r²SCAN+rVV10 gives a Zr atom (in C9H17N2Zr; bonded to 2 N and 5 C, and to O of the surface) of reacted ZrCp(NMe2)3 (split into C9H17N2Zr (on O and Zn) and C2H6N (on Ga)) on pristine surface of amorphous InGaZnO₄ (0.86 nm⁻² coverage) (remark: one small patch, and a learned potential made the glass; other products may be lower) a length of the shortest zirconium–nitrogen bond of 2.17 angstrom, a distance from Zr to its farthest bonded N neighbor of 2.18 angstrom, a length of the shortest zirconium–carbon bond of 2.52 angstrom, a distance from Zr to its farthest bonded C neighbor of 2.58 angstrom, an adsorbate–substrate bond distance d(Zr–O) of 1.89 angstrom and a height h above the top non-H atom of the adsorbate-free slab of 1.3 angstrom.
r²SCAN+rVV10 predicts that a Zr atom (in a molecule with no bond to the surface; bonded to 3 N and 5 C) of intact adsorbed ZrCp(NMe2)3 on amorphous SiO₂ with 4.1 OH groups/nm² (0.69 nm⁻² coverage) (remark: one small patch, and a learned potential made the glass; the surface is metastable, as it has a lower form; at best metastable, as a reacted form is lower) has a length of the shortest zirconium–nitrogen bond of 2.03 angstrom, a distance from Zr to its farthest bonded N neighbor of 2.14 angstrom, a length of the shortest zirconium–carbon bond of 2.52 angstrom, a distance from Zr to its farthest bonded C neighbor of 2.54 angstrom and a height h above the top non-H atom of the adsorbate-free slab of 2.1 angstrom.
r²SCAN+rVV10 gives a Zr atom (in C6H18N3Zr; bonded to 3 N, and to 2 O of the surface) of the adsorbed product of the step O-H* + Zr(NMe2)4 → O-Zr(NMe2)3* + HNMe2 on hydroxyl-terminated wurtzite ZnO(0001) with bridging OH at a surface density of 5.6 nm⁻² (0.92 nm⁻² coverage) (remark: the slab has an unscreened polarization field; the product may have lower forms) a length of the shortest zirconium–nitrogen bond of 2.06 angstrom, a distance from Zr to its farthest bonded N neighbor of 2.35 angstrom, a minimum Zr–O bond distance to the substrate of 1.88 angstrom, a longest Zr–O bond length to the surface of 2.08 angstrom and a height h above the top non-H atom of the adsorbate-free slab of 1.4 angstrom.